DFT results

compound & space group & system & theory & remark & result \\
\hline
YMoN3 & Cmcm & - & PET-OMAD-S (machine-learned potential) & - & V/N 13 Å³/atom \\
Al$_{2}$ZrBa$_{3}$O$_{9}$ & P$\bar{3}$m1 & - & optB88-vdW & - & electronic density of states near the Fermi level (within about 0.4 eV) 0.731 states/eV per atom \\
HfZrO & P3m1 & +3.6% shear strain between [0001] and [1-100] & r²SCAN+D3(BJ) & - & electronic density of states near the Fermi level (within about 0.2 eV) 0.248 states/eV per atom; average v$_{F}$ 6.179 10⁵ m/s; Drude ħω_p (rms average over x, y and z) 4.269 eV; orientation-averaged ρλ product 18.22 10⁻¹⁶ Ω m²; energy difference ΔE with respect to the unstrained lattice 7.174 meV per atom; σ$_{shear}$ 4.051 GPa \\
TiCo2In & Fm-3m & - & MS1 & doubtful & electronic density of states near the Fermi level (within about 0.2 eV) 0.777 states/eV per atom; average v$_{F}$ 2.865 10⁵ m/s; spin polarization near E$_{F}$ -31.18 %; maximum site-projected spin moment 1.143 Bohr magnetons \\
AgTi$_{2}$ZrN & P4/mmm & +2% uniaxial strain parallel to [110] & r2SCAN meta-GGA & - & V/N 16 Å³/atom \\
Cu$_{3}$SrBa$_{2}$O$_{6}$ & C2/m & +2.4% (100) biaxial strain, out-of-plane dimension fixed & HSE06 hybrid DFT & - & calculated energy gap 0.0 eV \\
AgLiHgSiS4 & I-4 & on the lattice of AgLiHgSiSe4 & GGA-PBEsol & without LO-TO splitting & top zone-centre optical mode 448 cm^-1 \\
AuRh$_{3}$ & Pm$\bar{3}$m & - & GGA-PBEsol & - & bulk modulus K 256 GPa \\
ordered Sc$_{0.25}$Ga$_{0.25}$Al$_{0.5}$N & P3m1 & - & DFT-LDA & - & lowest q = 0 optical phonon frequency ν$_{opt}$ (minus sign if imaginary) 113.4 cm^-1 \\
GaRbH$_{4}$ & F$\bar{4}$3m & +1% (111) biaxial strain, out-of-plane dimension fixed & PBE0 & - & calculated direct band gap 6.844 eV \\
ZnPd$_{2}$Mg$_{2}$ & Immm & - & PET-OMat-S (machine-learned potential) & - & bulk modulus K 80 GPa \\
Hf$_{3}$S$_{4}$Te$_{2}$ & C2/m & - & HSE06+D3(BJ) & - & ΔH$_{f}$ -1.5 eV/atom \\
CuNiRu & P4mm & - & SevenNet-0 (machine-learned potential) & - & bulk modulus K 201 GPa \\
CoRh$_{2}$Mo$_{3}$ & P$\bar{6}$m2 & under 4 GPa & r2SCAN meta-GGA & - & a-axis length 2.717 Å; c lattice constant 13.03 Å; crystal density 11.02 g/cm³; mean nearest-neighbour (NN) spacing 2.659 Å; minimum distance from Rh to its nearest neighbors 2.715 Å; distance from Rh to its farthest first-shell neighbor 2.719 Å \\
AlZnCuAg & F$\bar{4}$3m & - & PET-OMat-S (machine-learned potential) & - & lowest q = 0 optical phonon frequency ν$_{opt}$ (minus sign if imaginary) 108.3 cm^-1 \\
NbCa$_{5}$O$_{6}$ & C2/m & uniaxially strained by +2.4% along [100], zero transverse strain & HSE06 hybrid DFT & - & calculated energy gap 0.0 eV \\